Calculated properties

IrRh2Pt [P4/mmm] by HSE → N(E) within ~0.4 eV of EF 0.845 states/eV per atom
Au4InSb [P2/c] by TASK → N(E) within ~0.4 eV of EF 0.325 states/eV per atom
W2MoSiC4 [P3m1], boron substitutional on carbon (next to 3 Mo and 1 W), site fraction 1/16 by r²SCAN → N(E) within ~0.4 eV of EF 0.454 states/eV per atom
Sc6Se5S [C2/m] by r²SCAN+D3(BJ) → N(E) within ~0.4 eV of EF 0.325 states/eV per atom
LaNi2In [Pmma], lead substitutional on indium, site fraction 1/8 by r²SCAN+rVV10 → N(E) within ~0.4 eV of EF 0.639 states/eV per atom
ScTaCr4 [F-43m], neutral vacant scandium site, 24 atoms per supercell by HSE → N(E) within ~0.4 eV of EF 0.781 states/eV per atom
CrTa2NbC4 [R3m], zirconium substitutional on niobium, site fraction 1/4 by r²SCAN → N(E) within ~0.4 eV of EF 0.298 states/eV per atom, spin polarization near the Fermi level 2.26 %, total magnetization of the cell 9.147 μ_B, largest local magnetic moment (spin contribution) 2.289 μ_B
Nb24Te7Br [R3], close pair by GGA-PBEsol → N(E) within ~0.4 eV of EF 0.550 states/eV per atom
Ta4CdRh11 [Amm2], close pair by WC → N(E) within ~0.4 eV of EF 0.571 states/eV per atom
W2TiSi2C5 [P3m1], neutral vacant tungsten site (site 1 of 2), 40 atoms per supercell by HSE → N(E) within ~0.4 eV of EF 0.255 states/eV per atom
CaIn3 [P63/mmc] by DFT-LDA → N(E) within ~0.4 eV of EF 0.524 states/eV per atom
Ta2W3S5Se5 [Cm] by HSE06+D3(BJ) → N(E) within ~0.4 eV of EF 0.159 states/eV per atom
Ti3NbC2N2 [Pm], tantalum substitutional on niobium (next to 4 C and 2 N), site fraction 1/4 by r²SCAN → N(E) within ~0.4 eV of EF 0.346 states/eV per atom
Nb3Si5C8 [P3m1], tantalum substitutional on niobium (site 3 of 3), 16.7% Ta substitution by MGGAC → N(E) within ~0.4 eV of EF 0.314 states/eV per atom
HfTi3In2Al2 [I4mm] by r²SCAN → N(E) within ~0.4 eV of EF 0.713 states/eV per atom, GH 64.56 GPa, modulus of elasticity (Hill average) 162.5 GPa, energy of mixing ΔE_mix (reference states: Ti2InAl and Hf2InAl, both in space group P4/mmm) 4.183 meV atom⁻¹, VRH Poisson's ratio 0.258, longitudinal sound velocity vl (polycrystalline) 5.343 km s⁻¹
MgTi2Rh3 [P4/mmm] by r²SCAN → N(E) within ~0.4 eV of EF 0.739 states/eV per atom
La2Ir3NiP4 [P-4m2], neutral Ir vacancy (5-fold site), 40-atom cell by vdW-DF2 → N(E) within ~0.4 eV of EF 0.493 states/eV per atom
pyrite-type PdSe2 by AM05 → N(E) within ~0.4 eV of EF 0.570 states/eV per atom
D0c Pt3Al, nickel substitutional on platinum (site 1 of 2), site fraction 1/24 by EV93 → N(E) within ~0.4 eV of EF 0.560 states/eV per atom
Ru6RhAl7 [P4/mmm], nickel substitutional on ruthenium (site 3 of 3), 16.7% Ni substitution by r²SCAN+SOC → N(E) within ~0.4 eV of EF 0.575 states/eV per atom
Mn2Fe9Co5 [P4/mmm], neutral Mn vacancy (site 1 of 2), 32-atom cell by r²SCAN → N(E) within ~0.4 eV of EF 0.486 states/eV per atom, spin polarization near the Fermi level -39.56 %, total magnetization of the cell 77.29 μ_B, largest local magnetic moment (spin contribution) 3.375 μ_B
Cu4ZnAl [C2/m], gallium substitutional on zinc, site fraction 1/6 by GGA-PBEsol (remark: doubtful) → N(E) within ~0.4 eV of EF 0.263 states/eV per atom
Au [C2/m], (100) surface, 8.9 Å film by HISS+SOC → N(E) within ~0.4 eV of EF 0.275 states/eV per atom
NpSbTe [P4/nmm], neutral vacant tellurium site, 24 atoms per supercell by PBEsol+SOC → N(E) within ~0.4 eV of EF 1.998 states/eV per atom, total magnetization of the cell 28.52 μ_B, largest local magnetic moment (spin contribution) 3.506 μ_B, magnitude of the largest atomic orbital magnetic moment 3.586 μ_B